crystal	symmetry	case	method	remark	result
orthorhombic MgSe₂	Pnnm	(010)-oriented surface, Se-terminated, with Mg beneath	r2SCAN	-	occupied surface-state energy referenced to the valence band top 0.16 eV; isotropic surface stress f (tensile positive) 0.5 N/m
Sr14Al8Ge3	R-3	(0001) surface, ending in half a plane of Sr over Al, from the bulk band edges	HSE06	-	EA 2.5 eV
tetragonal LuZrSb	I4/mmm	(110)-oriented surface, Zr-terminated, with LuSb beneath and, on the other side, LuSb-terminated, with Zr beneath	r2SCAN	-	surface energy γ̄ (mean of top and bottom surfaces) 1.25 J/m²; mean tensile surface stress τ (in-plane average) 1.2 N/m
AgInW2O8	P2/c	Ag vacancy, in the growth that favours it most	r²SCAN with HSE06 band edges	further charges may be stable	E_form (EF at midgap) 0.52 eV
monoclinic AuInS	P2₁/c	substitutional F on the S site	r²SCAN with HSE06 band edges	-	(+1/0) CTL above the VBM 1.37 eV; donor ionization energy (+1/0) 0.02 eV
monoclinic CuGaOS	P2₁/c	O-on-S antisite, defect formation energy minimized over growth conditions	r²SCAN with HSE06 band edges	-	defect formation energy ΔHD,q (q = 0, EF = EV) 1.26 eV
rhombohedral Mg₃Ga₂S₆	R3	(112̄0)-oriented surface, Ga₂S₃-terminated, with S beneath, from the bulk band edges	HSE06	-	ionisation energy 7.0 eV
cubic ZnMo₂O₄	Fd3̄m	(110)-oriented surface, terminated by 0.5 O (out of MoO₂), with ZnMoO₂ beneath, from the bulk band edges	r²SCAN+U	-	ionisation energy 5.6 eV